First-principles data

compound, symmetry, case, theory, calculated Eg (LDA) [eV]
Cr₂SiO₅, I4₁/amd, compare: mixture, DFT-LDA, 1.14